Calculated properties

Task: estimate the r2SCAN result for the (11-1) surface plane of monoclinic Bi1 Li1 O6 Si2 (space group C2/c).
Answer: surface energy γ 0.71 J m-2

Task: estimate the the Boltzmann equation for a metal (on r2SCAN's electron-phonon coupling, with PBEsol's spin-orbit correction) result for orthorhombic Au3 Ni1 Y4 (space group Pmm2).
Answer: r2SCAN electron mean free path at 300 K, including any spin-orbit correction 6.1 nm, ρph(300 K) from r2SCAN with any SOC correction 31.37 μΩ-cm, electrical resistivity of a square nanowire 8 nm wide at 300 K (r2SCAN, with any SOC correction) 34.8 μΩ-cm, Drude scattering time τ at 300 K 12.1 fs, r2SCAN electrical resistivity anisotropy ratio (max/min, including any SOC correction) 2.70 and r2SCAN electron-phonon resistivity at 300 K in the lowest-resistivity direction, including any SOC correction 24.24 μΩ-cm

Task: estimate the HSE06 result for monoclinic YS2 (yttrium disulfide) (space group C2/m).
Answer: volume per atom 22.8 Å³/atom

Q: What does r2SCAN give for the (001) surface plane of tetragonal Sn1 Te1 Zr1 (space group P4/nmm)?
A: The surface energy γ is 0.36 J m-2.

Q: What does r2SCAN+rVV10 give for the (110) surface plane of monoclinic Bi1 Hg1 Na3 (space group P21/m)?
A: The work function Φ is 2.52 eV.

Q: What does r2SCAN+rVV10 give for the (010) surface plane of wurtzite-derived Zn3MoN4?
A: The E_vac − E_VBM is 5.58 eV.

Task: estimate the r2SCAN result for MgTe (space group F-43m) (temperature: 300).
Answer: c-axis phonon thermal conductivity κph at T = 300 K (Boltzmann transport equation, r²SCAN meta-GGA) 18.07 W m-1 K-1

Q: What does r2SCAN give for Sr2Ga3Al (space group P-6m2)?
A: The √⟨v_F²⟩ is 5.63 10⁵ m/s.

Task: estimate the r2SCAN result for trigonal Al2 Ru3 Sc1 (space group P-3m1).
Answer: ΔHf -0.66 eV/atom

Q: What does isotropic Eliashberg theory in r2SCAN give for cubic Al4 Ca1 Sr1 (space group F-43m)?
A: The superconducting critical temperature Tc from the isotropic Eliashberg equations is 0.4 K.

Task: estimate the r2SCAN result for monoclinic Ge1 Mg2 N4 Sn1 (space group Pc) (temperature: 300).
Answer: c-axis phonon thermal conductivity κph at T = 300 K (Boltzmann transport equation, r²SCAN meta-GGA) 47.80 W m-1 K-1

Task: estimate the r2SCAN with the gap of HSE06, with independent particles result for cubic double perovskite barium magnesium tungstate.
Answer: highest principal refractive index n_max (λ → ∞) 2.08 and oscillator energy in the single-oscillator model of refractive index dispersion 8.6 eV

Q: What does r2SCAN give for sulvanite Cu3NbTe4 (space group P-43m) (temperature: 600, carriers: electrons, doping: 19)?
A: The effective polar optical phonon energy is 17 meV and the P-wave modulus M as provided to AMSET is 65 GPa.

Task: estimate the r2SCAN result for Ca2ScO3 (space group Immm).
Answer: r2SCAN electron-phonon resistivity at 300 K in the lowest-resistivity direction, including any SOC correction 21.90 μΩ-cm

Task: estimate the r2SCAN+rVV10 result for trigonal Mg1 O8 Zn7 (space group P3m1).
Answer: crystal density 5.41 g/cm³, energy above the convex hull of competing phases 15 meV/atom and crystal binding energy relative to isolated atoms 4.09 eV/atom

Task: estimate the G0W0 with spin-orbit coupling result for monoclinic Cd2 Te3 Zn1 (space group Cc).
Answer: computed band gap 1.74 eV

Task: estimate the r2SCAN result for the (001) surface plane of orthorhombic Ca1 Cd2 O3 (space group Cmcm).
Answer: E_vac − E_VBM 4.84 eV

Q: What does r2SCAN give for the (11-1) surface of Th5Rh2 (space group C2/c)?
A: The work function Φ is 3.23 eV.

Q: What does AMSET (on r2SCAN's bands) give for Ca2Ge3O8 (space group C2/m) (wavelength: 193, thickness: 2000, diameter: 80, bias: 5, gap: HSE06, bands: semilocal, electron mobility: 50) (remark: with an input set by hand)?
A: The photodiode hole mobility μh is 4.0 cm2/V·s.

Task: estimate the r2SCAN+rVV10 result for Aurivillius-phase strontium bismuth niobium oxide (space group Cmc21).
Answer: shear modulus G 56 GPa and Young's modulus 135 GPa

Task: estimate the HSE06 result for orthorhombic Ag1 Lu1 Se2 (space group P212121).
Answer: volume per atom 24.3 Å³/atom

Task: estimate the HSE06 result for orthorhombic Be2 Mg1 Se3 (space group Cmc21).
Answer: ΔHf -1.07 eV/atom

Task: estimate the phonons alone in r2SCAN, at 300 K result for cubic Al3 Ge1 (space group Pm-3m).
Answer: r2SCAN electron mean free path at 300 K, including any spin-orbit correction 8.6 nm and ρph(300 K) from r2SCAN with any SOC correction 6.30 μΩ-cm

Q: What does anisotropic Eliashberg theory in PBEsol give for tetragonal Ca1 P2 Pd4 (space group P42/mnm)?
A: The anisotropic Eliashberg Tc is 1.0 K.